First-principles data

crystal & space group & case & functional & result \\
\hline
Co₂NiSe₄(010) surface & C2/m & thickness t = 8.9 Å & DFT (LDA) & density of states within about 0.2 eV of the Fermi energy 0.732 states/eV per atom \\
NdOs₄P₁₂ skutterudite & - & - & hybrid DFT (HSE06) & density of states within about 0.4 eV of the Fermi energy 0.264 states/eV per atom; spin polarisation near the Fermi level -0.87 %; maximum local spin moment 2.884 μB \\
C₂P₂TiV₃ & P3m1 & neutral interstitial N, 32-atom simulation cell & HSEsol & density of states within about 0.4 eV of the Fermi energy 0.314 states/eV per atom \\
La2Ir3CuAl4 & C222 & neutral Cu-on-La antisite, 30-atom cell & DFT (r2SCAN) & mean outward displacement of first-shell atoms from the defect site -0.046 Å; largest displacement magnitude among host-lattice atoms 0.127 Å \\
NTi₆ & P3̄1m & - & DFT (r2SCAN) & density of states within about 0.4 eV of the Fermi energy 0.819 states/eV per atom \\
PS₂Se₃Y₆(010) surface & C2/m & thickness t = 5.9 Å & DFT (r2SCAN) & surface energy 1.0 J m-2 \\
MgCd2Te2Se & P1 & - & DFT (PBEsol) & mean atomic volume 32 Å³ per atom \\
Ca₂Pt₃Si₄Zn & C222 & - & DFT (PBEsol) & density of states within about 0.4 eV of the Fermi energy 0.388 states/eV per atom \\
Co₄Ga₅Rh(110) surface & P4/mmm & thickness t = 6.1 Å & PET-OMat-S (machine-learned potential) & surface energy 1.3 J m-2 \\
Ba4SrTe5 & R-3m & neutral Sr-on-Ba antisite (site 2 of 2), 30-atom cell & hybrid DFT (HSE06) & theoretical maximum gap around the Fermi energy 2.357 eV; theoretical electronic gap between occupied and empty levels 2.357 eV \\
Bi₃CsMg₄ & P4/mmm & - & r²SCAN+rVV10+SOC & theoretical maximum gap around the Fermi energy 0.361 eV; theoretical electronic gap between occupied and empty levels 0.361 eV \\
Ga4BP5 & R3m & - & hybrid DFT (HSE06) & ΔE_f -0.3 eV/atom \\